Computed values

diamond cubic Si (Fd-3m), interstitial Os, charge +1, spin 1/2, about D2d symmetry, nucleus: Si with 4 Si at 2.33 to 2.39 Å and 1 Os at 2.46 Å, 2.46 Å from the atom with the most spin, mean of 4 alike by PBEsol on HSE06 geometries (remark: sensitive to the k-mesh; the isotropic part lacks core polarization) => isotropic ²⁹Si hyperfine coupling a -8.08 MHz, axial ²⁹Si hyperfine coupling b (A∥ = a + 2b) -7.34 MHz